First-principles data

compound, system, functional, remark, initial-state Zn 1s binding-energy shift (relative to its element's mean in the defect-free film) [eV], initial-state Zn 1s binding-energy shift (relative to the same atom without the defect) [eV]
"amorphous mixed oxide of indium, gallium and zinc in the atomic proportions 1:1:2", "Zn atom (bonded to 3 O and 1 H; to 4 O without the defect; 1.81 Å from the defect) at interstitial H (charge -1; as H on metal; nearest metals Zn at 1.7 Å, Zn at 1.8 Å, Zn at 2.8 Å, Zn at 3.0 Å and In at 3.0 Å)", DFT (r2SCAN), "not checked against measurements; a learned potential made the glass; usually not the lowest form at this charge; without the cell's charged background, about 0.2 eV higher per unit of positive charge; with the core hole its sign may differ", -0.25, -0.09
"amorphous mixed oxide of indium, gallium and zinc in the atomic proportions 2:1:3", "Zn atom (bonded to 4 O and 1 H; to 4 O without the defect; 1.96 Å from the defect) at an O vacancy holding one H (charge -1; as H on metal; the missing O was bonded to 2 In, 1 Ga and 1 Zn; nearest metals In at 1.8 Å, In at 2.2 Å, Ga at 2.4 Å, Zn at 2.8 Å and Zn at 3.4 Å)", DFT (r2SCAN), "not checked against measurements; a learned potential made the glass; it may ionize in a larger cell; metals trap two of the electrons, and in HSE06 such forms are almost never as stable as charge +1; includes a lasting rearrangement of the glass; without the cell's charged background, about 0.2 eV higher per unit of positive charge; with the core hole its sign may differ", 0.12, -0.10
amorphous In-Ga-Zn oxide (In:Ga:Zn = 2:3:1), "Zn atom (bonded to 4 O; 3.71 Å from the defect) at an O vacancy with one H 2.0 Å away (charge -1; as H on metal; the missing O was bonded to 1 In and 2 Ga; the metals nearest to the vacant site are In at 1.5 Å, Ga at 2.0 Å, Ga at 2.6 Å, Zn at 3.3 Å and Ga at 3.4 Å)", DFT (r2SCAN), "not checked against measurements; a learned potential made the glass; it may ionize in a larger cell; metals trap two of the electrons, and in HSE06 such forms are almost never as stable as charge +1; without the cell's charged background, about 0.2 eV higher per unit of positive charge; with the core hole its sign may differ", 0.26, -0.02
amorphous In-Ga-Zn oxide (In:Ga:Zn = 3:2:1), "Zn atom (bonded to 4 O; 3.98 Å from the defect) at an O vacancy holding two H (charge 0; as two H on metals; the missing O was bonded to 1 In and 2 Ga; nearest metals Ga at 2.1 Å, In at 2.1 Å, Ga at 2.4 Å, Ga at 3.2 Å and In at 3.7 Å)", DFT (r2SCAN), not checked against measurements; a learned potential made the glass; with the core hole its sign may differ, 0.21, -0.14
amorphous indium zinc oxide with an atomic In:Zn ratio of 2:1, "Zn atom (bonded to 4 O; to 5 O without the defect; 2.36 Å from the defect) at an O vacancy holding one H (charge +1; as H on metal; the missing O was bonded to 3 In and 1 Zn; nearest metals In at 2.1 Å, Zn at 2.4 Å, In at 2.6 Å, In at 2.7 Å and In at 3.0 Å)", DFT (r2SCAN), "not checked against measurements; a learned potential made the glass; includes a lasting rearrangement of the glass; without the cell's charged background, about 0.2 eV higher per unit of positive charge; with the core hole its sign may differ", 0.45, 0.51
"amorphous mixed oxide of indium, gallium and zinc in the atomic proportions 1:2:1", "Zn atom (bonded to 4 O; 3.97 Å from the defect) at an O vacancy (charge 0; the missing O was bonded to 2 Ga and 1 Zn; nearest metals Zn at 1.6 Å, Ga at 1.7 Å, Ga at 2.3 Å, Ga at 2.8 Å and Zn at 3.7 Å)", DFT (r2SCAN), not checked against measurements; a learned potential made the glass; with the core hole its sign may differ, 0.28, 0.00
amorphous gallium zinc oxide with an atomic Ga:Zn ratio of 1:1, "Zn atom (bonded to 4 O; 2.23 Å from the defect) at an O vacancy (charge +2; the missing O was bonded to 2 Ga and 2 Zn; nearest metals Ga at 1.9 Å, Zn at 2.2 Å, Zn at 2.3 Å, Ga at 3.3 Å and Zn at 3.6 Å)", DFT (r2SCAN), "not checked against measurements; a learned potential made the glass; includes a lasting rearrangement of the glass; without the cell's charged background, about 0.2 eV higher per unit of positive charge; with the core hole its sign may differ", 0.50, 0.26
amorphous indium zinc oxide with an atomic In:Zn ratio of 1:5, "Zn atom (with a share of the trapped electrons; neighbours O at 1.94, 1.97 and 2.01 Å; nearest metal In at 2.50 Å; 3.86 Å from the defect) at interstitial H (charge -1; as a hydroxyl; nearest metals Zn at 2.5 Å, Zn at 2.6 Å, Zn at 2.6 Å, Zn at 2.7 Å and In at 2.7 Å)", DFT (r2SCAN), "not checked against measurements; a learned potential made the glass; it may ionize in a larger cell; metals trap two of the electrons, and in HSE06 such forms are almost never as stable as charge +1; includes a lasting rearrangement of the glass; without the cell's charged background, about 0.2 eV higher per unit of positive charge; with the core hole its sign may differ", 0.60, 0.11